Simulation summary

Rh(acac)3 adsorbed on Rh(111) precovered with 0.6 acac per nm², 1.57 nm² cell, acac: acetylacetonate by rev-vdW-DF2 → shortest C–Rh bond length between adsorbate and surface 2.16 Å, shortest O–Rh bond length between adsorbate and surface 2.05 Å, maximum C–C bond distance in the adsorbate 1.52 Å, maximum Rh-O bond length within the adsorbate 2.09 Å, maximum C-O bond length within the adsorbate 1.41 Å